Co₂CuSn intermetallic (No. 216), at 1.5 GPa
functional: optB86b-vdW
net spin moment: 0.59 Bohr magnetons per atom